{"formula": "BaC4O12Zn3", "sg": "R32", "xc": "hybrid DFT (HSE06)", "high-frequency relative permittivity": 2.93, "refractive index": 1.71, "linear birefringence": 0.177, "below-gap reflectance": 0.069, "optical polarizability [Å³ per formula unit]": 20.6}
{"formula": "Y4O(NO3)(OH)9", "sg": "P21", "xc": "DFT (r2SCAN)", "high-frequency relative permittivity": 2.92, "ionic contribution to the dielectric constant": 5.46, "refractive index": 1.71, "linear birefringence": 0.054, "below-gap reflectance": 0.069, "optical polarizability [Å³ per formula unit]": 25.4}
{"formula": "LaIrF6", "sg": "Fm-3m", "xc": "DFT (r2SCAN)", "remark": "has imaginary modes", "high-frequency relative permittivity": 2.35, "ionic contribution to the dielectric constant": 2.52, "refractive index": 1.53, "linear birefringence": 0.000, "below-gap reflectance": 0.044, "optical polarizability [Å³ per formula unit]": 12.0}
{"formula": "AlCa2O6V", "sg": "C2/m", "xc": "hybrid DFT (HSE06)", "high-frequency relative permittivity": 4.98, "refractive index": 2.23, "linear birefringence": 0.009, "below-gap reflectance": 0.145, "optical polarizability [Å³ per formula unit]": 14.0}
{"formula": "cubic perovskite CsCdF3", "sg": "Pm-3m", "xc": "DFT (r2SCAN)", "high-frequency relative permittivity": 2.51, "ionic contribution to the dielectric constant": 5.55, "refractive index": 1.58, "linear birefringence": 0.000, "below-gap reflectance": 0.051, "optical polarizability [Å³ per formula unit]": 7.17}
{"formula": "BiCrF6", "sg": "R-3", "xc": "hybrid DFT (HSE06)", "high-frequency relative permittivity": 2.66, "refractive index": 1.63, "linear birefringence": 0.035, "below-gap reflectance": 0.058, "optical polarizability [Å³ per formula unit]": 9.98}
{"formula": "Cu2O2SSeY2", "sg": "P4mm", "xc": "DFT (r2SCAN)", "high-frequency relative permittivity": 6.73, "ionic contribution to the dielectric constant": 13.3, "refractive index": 2.59, "linear birefringence": 0.217, "below-gap reflectance": 0.197, "optical polarizability [Å³ per formula unit]": 19.8}
{"formula": "α-O8Pb3V2", "sg": "C2", "xc": "DFT (r2SCAN)", "high-frequency relative permittivity": 5.00, "ionic contribution to the dielectric constant": 26.5, "refractive index": 2.24, "linear birefringence": 0.166, "below-gap reflectance": 0.146, "optical polarizability [Å³ per formula unit]": 27.1}
{"formula": "Ga2O5Zn2", "sg": "R3m", "xc": "DFT (r2SCAN)", "high-frequency relative permittivity": 4.05, "ionic contribution to the dielectric constant": 8.17, "refractive index": 2.01, "linear birefringence": 0.008, "below-gap reflectance": 0.113, "optical polarizability [Å³ per formula unit]": 11.8}
{"formula": "Mg4Mo2O9", "sg": "C2/c", "xc": "r2SCAN+U and HSE06", "high-frequency relative permittivity": 4.06, "ionic contribution to the dielectric constant": 10.2, "refractive index": 2.01, "linear birefringence": 0.073, "below-gap reflectance": 0.113, "optical polarizability [Å³ per formula unit]": 19.2}
{"formula": "AgGeO6Te", "sg": "C2/c", "xc": "hybrid DFT (HSE06)", "high-frequency relative permittivity": 4.91, "refractive index": 2.22, "linear birefringence": 0.228, "below-gap reflectance": 0.143, "optical polarizability [Å³ per formula unit]": 14.5}
{"formula": "BaCo2O7Sn2", "sg": "C2/m", "xc": "hybrid DFT (HSE06)", "high-frequency relative permittivity": 4.19, "refractive index": 2.05, "linear birefringence": 0.019, "below-gap reflectance": 0.118, "optical polarizability [Å³ per formula unit]": 18.4}